[r2SCAN meta-GGA] HfTiN₂(101̄0) surface [P3̄m1], 3.6 Å slab: mean nearest-neighbour distance = 2.024 Å, distance between the top and bottom atomic planes of the slab = 3.781 Å, minimum nearest-neighbour distance = 1.870 Å
[DFT (PBEsol)] FeCo₄Ge, (100) thin film, ca. 15 Å thick, in the ordered crystal's own setting, outermost Co sites occupied by Pt: mean nearest-neighbour distance = 2.454 Å, z_max − z_min of the atomic positions = 13.97 Å, substituent–host nearest-neighbor distance in the film = 2.532 Å
[r2SCAN meta-GGA] Ti₄RhAg(110) surface [P4/mmm], 4.2 Å slab: mean nearest-neighbour distance = 2.596 Å, distance between the top and bottom atomic planes of the slab = 2.052 Å, minimum nearest-neighbour distance = 2.513 Å
[DFT (PBEsol)] Pt₃Pd₂, (110) thin film, ~8 Å slab cut parallel to {100} of the cubic parent structure, with Au occupying the outermost Pd sites: mean nearest-neighbour distance = 2.717 Å, z_max − z_min of the atomic positions = 6.173 Å, substituent–host nearest-neighbor distance in the film = 2.775 Å
[r2SCAN meta-GGA] Ni₂InTe(100) surface [Pbcm], 7.9 Å slab: mean nearest-neighbour distance = 2.526 Å, distance between the top and bottom atomic planes of the slab = 6.048 Å, minimum nearest-neighbour distance = 2.466 Å
[DFT (PBEsol)] IrRh₂, (001) thin film, approximately 11 Å thick, with Ni on the outermost Ir sites: mean nearest-neighbour distance = 2.588 Å, z_max − z_min of the atomic positions = 9.233 Å, substituent–host nearest-neighbor distance in the film = 2.526 Å
[r2SCAN meta-GGA] W₅Mo(110) surface [P4/mmm], 8.9 Å slab: mean nearest-neighbour distance = 2.673 Å, distance between the top and bottom atomic planes of the slab = 6.620 Å, minimum nearest-neighbour distance = 2.655 Å
[HSE06 hybrid DFT] Na3Ca2BiO6 [Fddd], (001) surface, 10.0 Å film: mean nearest-neighbour distance = 2.213 Å, distance between the top and bottom atomic planes of the slab = 8.153 Å, minimum nearest-neighbour distance = 2.077 Å
[r2SCAN meta-GGA] Ta4WMn5 [P4/mmm], (110) surface, 8.5 Å film: mean nearest-neighbour distance = 2.527 Å, distance between the top and bottom atomic planes of the slab = 6.508 Å, minimum nearest-neighbour distance = 2.399 Å
[r2SCAN meta-GGA] CuSn₂As₃(010) surface [Cc], 6.2 Å slab: mean nearest-neighbour distance = 2.437 Å, distance between the top and bottom atomic planes of the slab = 4.663 Å, minimum nearest-neighbour distance = 2.337 Å
[HSE06 hybrid DFT] Ag₂TeS₂Se(010) surface [Cmc2₁], 4.2 Å slab: mean nearest-neighbour distance = 2.417 Å, distance between the top and bottom atomic planes of the slab = 2.200 Å, minimum nearest-neighbour distance = 2.353 Å
[DFT (PBEsol)] Sc₂AlN₃, (100) thin film, ~11 Å slab cut parallel to {211} of the cubic parent structure, with In occupying the outermost Sc sites: mean nearest-neighbour distance = 2.062 Å, z_max − z_min of the atomic positions = 9.690 Å, substituent–host nearest-neighbor distance in the film = 2.188 Å
[r²SCAN+D3(BJ)] rhombohedral bismuth telluride, atomically thin sheet, thickness of 3 layers: mean nearest-neighbour distance = 3.098 Å, z_max − z_min of the atomic positions = 28.54 Å, mean interlayer distance = 10.51 Å
[DFT (PBEsol)] WRh, (110) thin film, ~8 Å slab cut parallel to {100} of the cubic parent structure, with Ir occupying the outermost Rh sites: mean nearest-neighbour distance = 2.644 Å, z_max − z_min of the atomic positions = 5.646 Å, substituent–host nearest-neighbor distance in the film = 2.633 Å
[HSE06 hybrid DFT] SrSn2Te3 [Pmc21], (110) surface, 4.0 Å film: mean nearest-neighbour distance = 2.945 Å, distance between the top and bottom atomic planes of the slab = 2.668 Å, minimum nearest-neighbour distance = 2.833 Å
[r2SCAN meta-GGA] SrPtIn [Pnma], (010) surface, 9.1 Å film: mean nearest-neighbour distance = 2.848 Å, distance between the top and bottom atomic planes of the slab = 6.954 Å, minimum nearest-neighbour distance = 2.710 Å
[DFT (PBEsol)] InGaTe, (112̄0) thin film, approximately 8 Å thick, with Y on the outermost In sites: mean nearest-neighbour distance = 2.815 Å, z_max − z_min of the atomic positions = 7.334 Å, substituent–host nearest-neighbor distance in the film = 2.857 Å
[r2SCAN meta-GGA] Hf₂CrN₃(001) surface [I4/mmm], 13.1 Å slab: mean nearest-neighbour distance = 2.113 Å, distance between the top and bottom atomic planes of the slab = 10.97 Å, minimum nearest-neighbour distance = 2.016 Å
[r2SCAN meta-GGA] Mg₅Zn₄Al₄(101) surface [I4/m], 11.3 Å slab: mean nearest-neighbour distance = 2.647 Å, distance between the top and bottom atomic planes of the slab = 9.739 Å, minimum nearest-neighbour distance = 2.539 Å
[r2SCAN meta-GGA] orthorhombic PdSn(110) surface, 8.3 Å slab: mean nearest-neighbour distance = 2.631 Å, distance between the top and bottom atomic planes of the slab = 7.540 Å, minimum nearest-neighbour distance = 2.591 Å
[r2SCAN meta-GGA] Hf₃Zr₃GaSb₂(101̄0) surface [P6̄2m], 6.5 Å slab: mean nearest-neighbour distance = 2.796 Å, distance between the top and bottom atomic planes of the slab = 4.586 Å, minimum nearest-neighbour distance = 2.668 Å
[r2SCAN meta-GGA] Co3Zn2Ge2 [R-3m], (0001) surface, 19.3 Å film: mean nearest-neighbour distance = 2.392 Å, distance between the top and bottom atomic planes of the slab = 17.76 Å, minimum nearest-neighbour distance = 2.294 Å
[r2SCAN meta-GGA] Ta₈Ir(110) surface [I4/mmm], 13.7 Å slab: mean nearest-neighbour distance = 2.777 Å, distance between the top and bottom atomic planes of the slab = 11.34 Å, minimum nearest-neighbour distance = 2.703 Å
[r2SCAN meta-GGA] TaMo [P4/nmm], (100) surface, 6.4 Å film: mean nearest-neighbour distance = 2.586 Å, distance between the top and bottom atomic planes of the slab = 4.706 Å, minimum nearest-neighbour distance = 2.512 Å
[r2SCAN meta-GGA] RhTeS₂(101̄0) surface [R3̄m], 10.2 Å slab: mean nearest-neighbour distance = 2.358 Å, distance between the top and bottom atomic planes of the slab = 9.184 Å, minimum nearest-neighbour distance = 2.194 Å
[r2SCAN meta-GGA] PdAu₂Sn₆(100) surface [C2/m], 10.1 Å slab: mean nearest-neighbour distance = 2.760 Å, distance between the top and bottom atomic planes of the slab = 9.572 Å, minimum nearest-neighbour distance = 2.677 Å
[r2SCAN meta-GGA] Rh₅Pt₄(001) surface [I4/mmm], 7.7 Å slab: mean nearest-neighbour distance = 2.668 Å, distance between the top and bottom atomic planes of the slab = 5.681 Å, minimum nearest-neighbour distance = 2.646 Å
[r²SCAN+D3(BJ)] NbBSe [R3̄m], atomically thin sheet, 1-layer: mean nearest-neighbour distance = 2.296 Å, z_max − z_min of the atomic positions = 6.681 Å, unit-cell parameter a = 3.243 Å
[r2SCAN meta-GGA] TiRhCoZn(110) surface [F4̄3m], 8.3 Å slab: mean nearest-neighbour distance = 2.454 Å, distance between the top and bottom atomic planes of the slab = 6.750 Å, minimum nearest-neighbour distance = 2.397 Å
[HSE06 hybrid DFT] BaSe₂S(100) surface [P4̄2₁m], 14.1 Å slab: mean nearest-neighbour distance = 2.483 Å, distance between the top and bottom atomic planes of the slab = 13.56 Å, minimum nearest-neighbour distance = 2.205 Å
[r2SCAN meta-GGA] Cr₃Pd₂(110) surface [I4/mmm], 5.9 Å slab (remark: doubtful): mean nearest-neighbour distance = 2.526 Å, distance between the top and bottom atomic planes of the slab = 4.373 Å, minimum nearest-neighbour distance = 2.444 Å
[HSE06 hybrid DFT] antifluorite dimagnesium carbide(111) surface, 12.5 Å slab: mean nearest-neighbour distance = 2.343 Å, distance between the top and bottom atomic planes of the slab = 10.95 Å, minimum nearest-neighbour distance = 2.339 Å